Computed values

α-alumina (space group R-3c), silicon–calcium complex (Si_Al–Ca_Al), charge -1, spin 1/2, about C1 symmetry, nucleus: O with 3 Al at 1.79 to 1.91 Å, 2.3 Å from the atom with the most spin by r²SCAN on HSE06 geometries (remark: this charge is never the stable one) => quadrupole coupling eQVzz/h of ¹⁷O 2.12 MHz, net spin on the atom (in its Voronoi cell) 0.076 electrons
monoclinic hafnium oxide, sulfur–calcium complex (S_O–Ca_Hf), charge +1, spin 1/2, on the O site with 3 Hf at a mean 2.08 Å, about C1 symmetry, nucleus: O with 4 Hf at 2.12 to 2.28 Å, 2.82 Å from the atom with the most spin by r²SCAN on HSE06 geometries (remark: this charge is never the stable one) => quadrupole coupling eQVzz/h of ¹⁷O -0.90 MHz, net spin on the atom (in its Voronoi cell) 0.013 electrons